First-principles data

Crystal & Space group & Functional & Magnetic anisotropy energy density [MJ/m³] & Magnetocrystalline anisotropy energy [meV per magnetic atom] \\
\hline
hexagonal Ti6FeGa2 & P-62m, no. 189 & r²SCAN + spin-orbit coupling & 0.011 & 0.0097 \\
tetragonal ScV2Ru3 & P4/mmm, no. 123 & r²SCAN + spin-orbit coupling & 0.031 & 0.0082 \\
MnGe2 & C2/m & r²SCAN + spin-orbit coupling & 0.097 & 0.029 \\
Y2CoRuGa & Imm2 & r²SCAN + spin-orbit coupling & 0.12 & 0.074 \\